PrAsO4 [I41/a]; r2SCAN meta-GGA; bulk modulus: 145 GPa
MnRh4 [I4/m]; r2SCAN meta-GGA; bulk modulus: 229 GPa
BaGaSb [P3m1]; r2SCAN+rVV10; bulk modulus: 40 GPa
TaMn2 [Fd-3m, No. 227]; r2SCAN meta-GGA; bulk modulus: 137 GPa